Simulation summary

B3LYP predicts that Y4ScIn3(AsO4)8 [I-42m] has a calculated E_gap with SO coupling of 4.77 eV, a density of 4.99 g/cm³ and an E_compound − E_competing phases of 36 meV per atom. HSEsol gives Cs8Sm8TiGe7Se32 [P1] a V/N of 31 Å³/atom. r2SCAN+rVV10 predicts that Pd2HfIn [Fm-3m] has a bulk elastic modulus of 166 GPa. HSE gives Ca3PbSe4 [R-3m] a calculated band gap of 2.5 eV. r²SCAN gives the (031) surface of Y3InO6 [P1] a surface energy σ of 1.3 J/m². r²SCAN gives Sc3InO2 [Pmmn] a γ (most stable face and termination) of 1.06 J/m² and a work function ϕ of the energetically favoured termination of the easiest-to-form crystal face of 4.01 eV. r²SCAN predicts that TlY6S4 [Cmcm] has an enthalpy of formation of -1.8 eV atom⁻¹. r²SCAN gives V5GeSi2 [Fmmm] a modulus of elasticity in shear of 127 GPa and a Young's modulus of 305 GPa. r²SCAN predicts that the (310) surface plane of Y2MgGe2 [P4/mbm] has a work function Φ of 3.6 eV. r²SCAN gives the (10-12) surface plane of K3BrCl2 [P-3m1] a surface energy σ of 0.1 J/m². r²SCAN gives the (001) surface of Hf5Zr3N2 [C2/m] a surface energy σ of 2.1 J/m². r2SCAN+rVV10 predicts that the (011) surface of BaBiSb [P21/m] has a work function Φ of 3.8 eV.